| formula | symmetry | method | result |
|---|---|---|---|
| PtPdNiTa | #119 | r2SCAN meta-GGA | Pd–Pt nearest-neighbor distance 2.71 Å; Ta–Ni nearest-neighbor distance 2.71 Å |
| HfIr2Si | #63 | r2SCAN meta-GGA | Ir–Si nearest-neighbor distance 2.43 Å; Hf–Si nearest-neighbor distance 2.72 Å |
| BaFe(CO3)2 | P-1 | r²SCAN+U | C–O nearest-neighbor distance 1.28 Å; Fe–O nearest-neighbor distance 2.07 Å; Ba–O nearest-neighbor distance 2.78 Å |
| FeRb2O4 | #62 | r²SCAN+U | Fe–O nearest-neighbor distance 1.64 Å; Rb–O nearest-neighbor distance 2.84 Å |